At the HSE06 hybrid DFT level, Sc3RhGaAl2SnGe [Imm2] (remark: doubtful: it includes the strain energy of another functional's geometry) shows a heat of formation of -0.87 eV atom⁻¹. At the DFT (PBEsol) level, AgCuCoSn [Pmmm] shows a heat of formation of 0.11 eV atom⁻¹. At the DFT (PBEsol) level, MgZnPb [P6_3/mmc] shows a heat of formation of 0.06 eV atom⁻¹. At the HSE06 hybrid DFT level, YRu2Hg3 [P6/mmm] (remark: doubtful) shows a heat of formation of 0.16 eV atom⁻¹. According to PET-OMat-S (machine-learned potential), NbMo8 [I4/mmm] has a heat of formation of -0.04 eV atom⁻¹. According to DFT (PBEsol), SrPd2Pb2 [P4/nmm] has a heat of formation of -0.48 eV atom⁻¹. According to HSE06 hybrid DFT, BaBi2O6 [P-31m] (remark: doubtful: it includes the strain energy of another functional's geometry) has a heat of formation of -1.32 eV atom⁻¹. At the r2SCAN meta-GGA level, WCoGe [Pnma] shows a heat of formation of 0.07 eV atom⁻¹. According to SevenNet-0 (machine-learned potential), Y5Si3 [P63/mcm] has a heat of formation of -0.74 eV atom⁻¹. At the HSE06 hybrid DFT level, B2 yttrium antimonide shows a heat of formation of -0.96 eV atom⁻¹. Experimentally, YSb (NaCl type, Fm-3m) has a formation enthalpy of -50 kcal/mol. At the r2SCAN meta-GGA level, AgAlSiSe4 [I-4] shows a heat of formation of -0.64 eV atom⁻¹. At the MACE-MPA-0 (machine-learned potential) level, CsLiLaRuO6 [F-43m] shows a heat of formation of -1.75 eV atom⁻¹. At the DFT (PBEsol) level, InGaO3 [C2/c] shows a heat of formation of -1.82 eV atom⁻¹. According to BLYP, LaRu2Ga [Cmcm] (remark: doubtful: it includes the strain energy of another functional's geometry) has a heat of formation of -0.30 eV atom⁻¹. According to MS1, CoAu3C6N6 [P-31m] (remark: doubtful: it includes the strain energy of another functional's geometry) has a heat of formation of 0.42 eV atom⁻¹. At the PET-OMat-S (machine-learned potential) level, Y2Au4In3 [P-3m1] shows a heat of formation of -0.60 eV atom⁻¹.